Simulation summary

trigonal GeSi$_3$ (P3m1, trigonal), antimony on the silicon site (site 8 of 9), substituted fraction x = 1/27
functional: RPBE
remark: doubtful: it includes the strain energy of another functional's geometry
energy of substitution: 1.00 eV

trigonal MgCdTe$_2$(11$\bar{2}$0) surface (P3m1, trigonal), slab thickness = 9.2 Å
functional: DFT (PBEsol)
VBM depth below vacuum: 5.67 eV

Pt3Pd2 (C2/m), (100) surface, 8.0 Å film
functional: DFT (PBEsol)
work function: 5.30 eV

trigonal Ga$_3$PAsSb (P3m1, trigonal), selenium on the antimony site, substituted fraction x = 1/4
functional: PBE+D3(BJ)
remark: doubtful: it includes the strain energy of another functional's geometry
energy of substitution: -0.58 eV

trigonal YIn$_2$N$_3$ (P$\bar{3}$m1, trigonal)
functional: DFT (PBEsol)
cell length a: 3.369 Å
lattice parameter c: 8.010 Å
theoretical density: 7.603 g/cm^3
average nearest-neighbour interatomic distance: 2.357 Å
average distance between Y and its 6 nearest neighbours: 2.367 Å

monoclinic In$_4$Ga$_2$Al$_2$Sb$_3$As$_5$ (Cm, monoclinic)
functional: vdW-DF-C09
average volume per atom: 28.3 Å³/atom

gallium monoselenide, neutral selenium-site vacancy in a sheet, 36-atom supercell at -0.8% equibiaxial in-plane strain, gallium-rich environment
functional: revPBE+D3(BJ)
remark: doubtful: it includes the strain energy of another functional's geometry
E$_{form}$: 1.63 eV

tetragonal TaNbTe$_8$ (P422, tetragonal)
functional: r2SCAN meta-GGA
average volume per atom: 30.3 Å³/atom

rhombohedral KLiTaNbO$_6$ (R3, rhombohedral)
functional: MACE-MPA-0+D3(BJ) (machine-learned potential)
E$_f$: -2.72 eV atom⁻¹

Ge7SnSi2 (Imm2)
functional: DFT (PBE)
average volume per atom: 24.4 Å³/atom

trigonal HfSn$_3$S$_8$ (P$\bar{3}$m1, trigonal)
functional: MACE-MPA-0+D3(BJ) (machine-learned potential)
average volume per atom: 22.3 Å³/atom

orthorhombic GeC$_3$ (Imm2, orthorhombic)
functional: DFT (PBE)
computed lowest direct band-gap energy E$_{dir}$: 0.801 eV